monoclinic PbZnIn<sub>4</sub>V<sub>6</sub>O<sub>24</sub> (space group C2/m) by r²SCAN+U => B<sub>0</sub> 84 GPa